rev-vdW-DF2 predicts that MoO2Cl2 adsorbed on bare Cu(110) (coverage 0.93 per nm², intact) (remark: the same calculation in r2SCAN+rVV10 missed its lab check; partly dissociated, with a bond stretched by over 18%; at best metastable, as a reacted form is lower in r2SCAN+rVV10) has an E_ads (negative for stable adsorption) of -2.12 eV. r2SCAN+rVV10//rev-vdW-DF2 predicts that CH3OH on acac-precovered Ir(111) (1.9 acac/nm²) (1.61 nm² cell, acac: acetylacetonate) (remark: the same calculation in rev-vdW-DF2 missed its lab check on clean surfaces) has an adsorption energy (negative values indicate binding) of -1.01 eV.